r2SCAN meta-GGA predicts that Sc2PtGe2 (P4/mbm) has a nearest neighbours (Pt–Ge) of 2.51 Å and a nearest neighbours (Sc–Ge) of 2.74 Å.
r2SCAN meta-GGA gives Sr2P4O12·6H2O (#2) a gap slope with pressure of 81.8 meV/GPa, a computed gap slope with log volume of -3.39 eV, a computed least direct gap slope with log volume of -2.44 eV and a hydrostatic bulk modulus of 41.4 GPa.
r2SCAN meta-GGA predicts that CaNi4Au8 (I4/mmm) has a volume of 16.3 Å³ per atom.
r2SCAN meta-GGA gives BaAg3Zn2 (#63) a nearest neighbours (Ag–Zn) of 2.65 Å and a nearest neighbours (Ba–Ag) of 3.44 Å.
r2SCAN meta-GGA gives La6Ag5Sn (Immm) a states at the Fermi level of 0.99 per eV per atom.
r2SCAN+U gives AgCoPuCl6 (P-31c) a volume of 25.3 Å³ per atom.
r2SCAN meta-GGA predicts that Ti2MoCo (Fm-3m) has a Curie Weiss temperature of -3.5 K.
r2SCAN meta-GGA gives Ti4Zn3 (#191) a density of 5.97 g/cm³.
r2SCAN meta-GGA gives ordered LaPd2Sn0.5Si1.5 (#115) a width of hyperbolic range of 0.00 eV and a mean interband ε2 from 800 to 2500 nm of 28.
r2SCAN meta-GGA predicts that CaGa2O4 (Pbcm) has a distance to the next valence band of 0.00 eV.
r2SCAN meta-GGA predicts that LaYPd4 (#216) has a mean Bader basin volume (La) of 21.0 Å³, a mean Bader basin volume (Y) of 16.0 Å³ and a mean Bader basin volume (Pd) of 19.8 Å³.
r2SCAN meta-GGA predicts that Ag2MoO4 (#8) has a field gradient Vzz (Ag) of -8.47 ×10²¹ V/m², a field gradient's asymmetry (Ag) of 0.80, a field gradient Vzz (Mo) of -3.96 ×10²¹ V/m², a field gradient's asymmetry (Mo) of 0.53, a quadrupole coupling size (Mo) of 2.10 MHz and a highest NQR line (Mo) of 0.601 MHz.
r2SCAN meta-GGA gives Ca4Cu (#12) a nearest neighbours (Cu–Cu) of 2.48 Å and a nearest neighbours (Ca–Cu) of 3.01 Å.
r2SCAN+U gives Ni3OF5 (#38) a volume of 11.0 Å³ per atom.
r2SCAN meta-GGA gives Au4SnSb3 (#44) a plasma frequency of 5.44 eV, a rms Fermi velocity of 8.09 ×10⁵ m/s, a resistivity times mean free path of 14.6 ×10⁻¹⁶ Ω m², a lowest plasma frequency of 5.24 eV, a highest plasma frequency of 5.66 eV and a resistivity times mean free path along best axis of 13.8 ×10⁻¹⁶ Ω m².
r2SCAN meta-GGA predicts that La2Rh4BiSb3 (#115) has a mean Bader basin volume (La) of 22.8 Å³, a mean Bader basin volume (Rh) of 21.3 Å³, a mean Bader basin volume (Bi) of 23.1 Å³ and a mean Bader basin volume (Sb) of 23.0 Å³.
r2SCAN meta-GGA predicts that Pd2AuIn2 (#36) has a states at Fermi level with spin-orbit coupling of 0.32 per eV per atom.
r2SCAN meta-GGA gives K2PbUO6 (#225) an energy above hull of 0.0 meV/atom, a cohesive energy of 5.00 eV/atom, a density of 6.74 g/cm³ and a formation energy with spin-orbit coupling of -2.298 eV/atom.
r2SCAN+rVV10 gives PtAsBr (#131) a plasma frequency of 2.25 eV, a rms Fermi velocity of 5.53 ×10⁵ m/s, a resistivity times mean free path of 63.7 ×10⁻¹⁶ Ω m², a lowest plasma frequency of 0.50 eV, a highest plasma frequency of 3.83 eV and a resistivity times mean free path along best axis of 23.0 ×10⁻¹⁶ Ω m².
r2SCAN meta-GGA gives RuRh3Al4 (#47) a formation energy of -1.10 eV per atom.
r2SCAN meta-GGA gives K2UO2Se2 (C2/m) an energy above hull of 0.0 meV/atom, a cohesive energy of 4.81 eV/atom, a density of 4.82 g/cm³ and a formation energy with spin-orbit coupling of -2.273 eV/atom.
r2SCAN+rVV10 gives PdTi2Se6 (C2/m) a volume of 21.9 Å³ per atom.
r2SCAN+U gives Rb4LiNp3O12 (#139) a largest spin moment within a sphere of 0.92 μB, a mean spin splitting in the top 1 eV of filled states of 0.021 eV, a mean spin splitting in the bottom 1 eV of empty states of 0.015 eV and a best other order less best altermagnet of 0.1 meV per magnetic atom.
r2SCAN meta-GGA gives Y8GeAs4S3 (#166) a plasma frequency of 3.68 eV, a rms Fermi velocity of 7.50 ×10⁵ m/s, a resistivity times mean free path of 27.4 ×10⁻¹⁶ Ω m², a lowest plasma frequency of 3.66 eV, a highest plasma frequency of 3.68 eV and a resistivity times mean free path along best axis of 27.3 ×10⁻¹⁶ Ω m².
r2SCAN meta-GGA predicts that Na2ZnSn3 (#8) has a resistivity times mean free path along worst axis of 78.8 ×10⁻¹⁶ Ω m².
r2SCAN meta-GGA predicts that Li4PdHfO6 (#5) has a mean Bader charge (Li) of 0.90 e, a mean Bader charge (Pd) of 1.39 e, a mean Bader charge (Hf) of 2.64 e and a mean Bader charge (O) of -1.27 e.
r2SCAN+rVV10 predicts that Ta4MoS10 (Cm) has a nearest neighbours (Mo–S) of 2.42 Å and a nearest neighbours (Ta–S) of 2.42 Å.
r2SCAN meta-GGA gives PdCu2Ag (#65) an elastic constant (C44) of 87.8 GPa, an elastic constant (C55) of 54.3 GPa and an elastic constant (C66) of 87.0 GPa.
r2SCAN+rVV10 gives C9H6EuN3O7 (#2) a mean Bader basin volume (Eu) of 15.1 Å³, a mean Bader basin volume (C) of 7.8 Å³, a mean Bader basin volume (O) of 16.3 Å³, a mean Bader basin volume (N) of 13.9 Å³ and a mean Bader basin volume (H) of 4.0 Å³.
r2SCAN+rVV10 predicts that Rb2TcIBr5 (I4mm) has a formation energy of -1.24 eV per atom.
r2SCAN meta-GGA predicts that Ni9RhPt2 (P4/mmm) has a log moment slope with log volume of 0.64 and a hydrostatic bulk modulus of 225 GPa.
r2SCAN+rVV10 predicts that BaYCl5 (#15) has an electron effective mass of 1.80 electron masses.